NbXeF7 [P-1] was studied in r2SCAN+rVV10, where its net magnetic moment μ equals 0.00 μ_B/atom. Ti6V4Fe3Ir3Bi2 [I-4m2] was studied in r²SCAN (remark: the magnetic order is undecided), where its net magnetic moment μ equals 0.00 μ_B/atom. Nb2 O6 Ta1 [P2$_1$/c] was studied in r²SCAN, where its net magnetic moment μ equals 0.00 μ_B/atom. Within r²SCAN, Be1 Ga1 Mg1 [Pnma] is found to have a net magnetic moment μ of 0.00 μ_B/atom. Within r²SCAN, N17 V16 [P1] (remark: the magnetic order is undecided) is found to have a net magnetic moment μ of 0.02 μ_B/atom. Within r2SCAN+U+rVV10, PbFe7(SO4)8(OH)7·H2O [P1] is found to have a net magnetic moment μ of 0.08 μ_B/atom. Bi1 Te1 Y1 [P4/nmm] was studied in r²SCAN, where its net magnetic moment μ equals 0.00 μ_B/atom. Ag1 As1 Sr3 Te2 [P6$_3$/mmc] was studied in r2SCAN+rVV10, where its net magnetic moment μ equals 0.00 μ_B/atom. Ag1 Br1 Cs1 Rb1 Te1 [Cmc2$_1$] was studied in r2SCAN+rVV10, where its net magnetic moment μ equals 0.00 μ_B/atom. Mg2 S1 Se1 [P$\bar{6}$m2] was studied in r2SCAN+rVV10, where its net magnetic moment μ equals 0.00 μ_B/atom. Within r2SCAN+rVV10, barium bromide (BaBr$_2$) [P$\bar{3}$m1] is found to have a net magnetic moment μ of 0.00 μ_B/atom. Tl5Cu4Sc10S20 [Cmcm] was studied in r2SCAN+rVV10, where its net magnetic moment μ equals 0.00 μ_B/atom. Within r²SCAN, Fe1 Mg2 N6 Ti3 [Imma] is found to have a net magnetic moment μ of 0.00 μ_B/atom. silicon carbide (SiC) [Cmc2$_1$] was studied in r²SCAN, where its net magnetic moment μ equals 0.00 μ_B/atom. Mg4GeBiI [P-3m1] was studied in r2SCAN+rVV10, where its net magnetic moment μ equals 0.00 μ_B/atom. Within HSE06+D3, antimony triselenide (Sb$_2$Se$_3$) [R$\bar{3}$m] is found to have a net magnetic moment μ of 0.00 μ_B/atom. AuAlTe2 [Ibam] was studied in r2SCAN+rVV10, where its net magnetic moment μ equals 0.00 μ_B/atom. Within r²SCAN, BeZnAl2As2Te2 [P-421m] is found to have a net magnetic moment μ of 0.00 μ_B/atom. zirconium monotelluride (ZrTe) [R$\bar{3}$m] was studied in r²SCAN (remark: the magnetic order is undecided), where its net magnetic moment μ equals 0.14 μ_B/atom. Within r2SCAN+rVV10, Bi6 Mo2 O15 [P1] is found to have a net magnetic moment μ of 0.00 μ_B/atom. Within r²SCAN, Na1 O8 Ti5 [C2/m] is found to have a net magnetic moment μ of 0.09 μ_B/atom. Bi3 Cl1 I1 Li1 O3 S1 [P2$_1$/m] was studied in r2SCAN+rVV10, where its net magnetic moment μ equals 0.00 μ_B/atom. Within r²SCAN, Al3 Cu1 S4 Te1 [P1] is found to have a net magnetic moment μ of 0.00 μ_B/atom. Au2 Hg2 Pd9 Sb2 Sn1 [Cmmm] was studied in r²SCAN, where its net magnetic moment μ equals 0.00 μ_B/atom. Within r²SCAN, Nb2 Se3 [P2$_1$/m] is found to have a net magnetic moment μ of 0.00 μ_B/atom. BaSrBiInS5 [Cmc21] was studied in r2SCAN+rVV10, where its net magnetic moment μ equals 0.00 μ_B/atom. B12 Hg2 Ta3 Ti4 [R$\bar{3}$m] was studied in r²SCAN, where its net magnetic moment μ equals 0.00 μ_B/atom. Ga1 Se2 [P$\bar{1}$] was studied in r2SCAN+D4, where its net magnetic moment μ equals 0.00 μ_B/atom. Within HSE06, silicon phosphide (SiP) [C2/m] is found to have a net magnetic moment μ of 0.00 μ_B/atom. Within r²SCAN, Ag1 Se2 Tl1 [Cmcm] is found to have a net magnetic moment μ of 0.00 μ_B/atom. Ge2 K1 Ni1 Pt1 [F222] was studied in r²SCAN, where its net magnetic moment μ equals 0.00 μ_B/atom. Li2 Pd1 Sn1 [F$\bar{4}$3m] was studied in r2SCAN+rVV10, where its net magnetic moment μ equals 0.00 μ_B/atom.